[r²SCAN] Sc6In2BO (Fm-3m): number of electrons in occupied 2p states per B atom = 2.8, occupied B 2p band center relative to the Fermi level = -1.87 eV, number of electrons in occupied 2p states per O atom = 5.0, occupied O 2p band center relative to the Fermi level = -6.56 eV
[r²SCAN] FeIr3Al4 (I4/mmm): number of electrons in occupied 3d states per Fe atom = 7.2, occupied Fe 3d band center relative to the Fermi level = -1.19 eV, number of electrons in occupied 5d states per Ir atom = 8.2, occupied Ir 5d band center relative to the Fermi level = -3.53 eV, number of electrons in occupied 3p states per Al atom = 2.2, occupied Al 3p band center relative to the Fermi level = -4.73 eV